Computed values

Q: What does PET-OMat-S (machine-learned potential) give for the La-Y-Bi compound LaYBi₂ (R3̄m)?
A: The volume per atom is 34.4 Å^3/atom.

Q: What does r2SCAN meta-GGA give for the Mn-Co-Fe-Ni compound MnCoFe₆Ni₁₆ (Cmmm)?
A: The volume per atom is 11.0 Å^3/atom.

Task: estimate the PET-OMat-S+D3(BJ) (machine-learned potential) result for C7NH3Se (P1).
Answer: volume per atom 11.4 Å^3/atom

Task: estimate the PET-OMat-S (machine-learned potential) result for Co6CuPd (Pmm2).
Answer: volume per atom 11.6 Å^3/atom

Task: estimate the r2SCAN meta-GGA result for Sc6Bi3TeS2 (C2/m).
Answer: volume per atom 23.4 Å^3/atom

Task: estimate the PET-OMat-S (machine-learned potential) result for the Cr-Fe compound Cr₂Fe₅ (I4/mmm).
Answer: volume per atom 11.4 Å^3/atom

Task: estimate the r2SCAN+D4 result for CuBi3O6 (P2/m).
Answer: volume per atom 14.4 Å^3/atom

Task: estimate the GGA-PBEsol result for BaLiCdGa2 (C2).
Answer: volume per atom 23.6 Å^3/atom